Compound, Symmetry, Case, Theory, Remark, Result
BaCu2S2, I4/mmm, -, DFT-PBEsol, -, lowest optical phonon at the zone centre (negative if imaginary) 76.79 cm⁻¹
IrCo3GeSi3, R3, pressurized to 5 GPa, SevenNet-l3i5 (machine-learned potential), -, lowest optical phonon at the zone centre (negative if imaginary) 102.7 cm⁻¹
Cr3Nb3Si2, R32, -, MACE-MPA-0 (machine-learned potential), -, lowest optical phonon at the zone centre (negative if imaginary) 137.2 cm⁻¹
GaSe, -, "sheet, +1% uniaxial strain along a shortest lattice vector", DFT-PBEsol, -, lowest optical phonon at the zone centre (negative if imaginary) 53.28 cm⁻¹
L12 Pt3Ag, Pm-3m, +1% biaxial strain in the (110) plane, EAM (force field), -, lowest optical phonon at the zone centre (negative if imaginary) 96.29 cm⁻¹
SbTaO4, Cmmm, -, SevenNet-l3i5 (machine-learned potential), -, lowest optical phonon at the zone centre (negative if imaginary) -128.8 cm⁻¹
hexagonal NbB2, -, -, PET-OMAD-S (machine-learned potential), -, lowest optical phonon at the zone centre (negative if imaginary) 402.5 cm⁻¹
rock-salt PbS, -, +2.4% [001] uniaxial strain, DFT-PBEsol, -, lowest optical phonon at the zone centre (negative if imaginary) -30.97 cm⁻¹
WC-type VN, -, -, DFT-PBE, -, lowest optical phonon at the zone centre (negative if imaginary) 544.5 cm⁻¹
wurtzite MgTe, P63mc, -1% biaxial strain in the (0001) plane, DFT-PBE, -, lowest optical phonon at the zone centre (negative if imaginary) 38.46 cm⁻¹; mean electronic relative permittivity 5.547; long-wavelength refractive index (mean over directions) 2.355; birefringence (extraordinary less ordinary index) 0.027
double perovskite Ba2MgWO6, Fm-3m, -1.6% biaxial strain in the (001) plane, DFT-PBEsol, -, lowest optical phonon at the zone centre (negative if imaginary) 106.0 cm⁻¹; mean electronic relative permittivity 4.634; long-wavelength refractive index (mean over directions) 2.153; birefringence (extraordinary less ordinary index) 0.005
Ba2PbTi3O9, P-3m1, -, DFT-PBEsol, -, lowest optical phonon at the zone centre (negative if imaginary) -166.3 cm⁻¹; mean electronic relative permittivity 7.295; long-wavelength refractive index (mean over directions) 2.701; birefringence (extraordinary less ordinary index) -0.010
Gd2O2Te, I4/mmm, -, DFT-PBEsol, -, lowest optical phonon at the zone centre (negative if imaginary) 69.92 cm⁻¹
ordered Ge0.75Si0.25, P3m1, sheared by +6.75% between the [0001] and [11-20] axes, DFT-PBEsol, -, lowest optical phonon at the zone centre (negative if imaginary) 56.87 cm⁻¹
SrAu5, P6/mmm, +1.5% [0001] uniaxial strain, PET-OMat-S (machine-learned potential), -, lowest optical phonon at the zone centre (negative if imaginary) 39.19 cm⁻¹
BaCaTi2O6, Imm2, -, rigid-ion Morse (force field), doubtful, lowest optical phonon at the zone centre (negative if imaginary) 45.25 cm⁻¹